{"compound": "TaNb5C6", "space_group": "R32", "system": "-1.5% biaxial strain in the (0001) plane, other dimensions held", "method": "LDA", "calculated band gap [eV]": 0.00}
{"compound": "KTaSe2", "space_group": "No. 194", "method": "PBEsol", "mean atomic volume [Å3/atom]": 22.1}